DFT results

| formula | space group | functional | VRH shear modulus G [GPa] | aggregate Young's modulus Y (VRH) [GPa] | Hill-averaged Poisson ratio | longitudinal wave velocity of the polycrystalline aggregate [km s⁻¹] | S-wave velocity of the polycrystalline material [km s⁻¹] |
|---|---|---|---|---|---|---|---|
| ScInN₂ | Cm, #8 | GGA-PBEsol | 41.19 | 112.2 | 0.362 | 5.997 | 2.788 |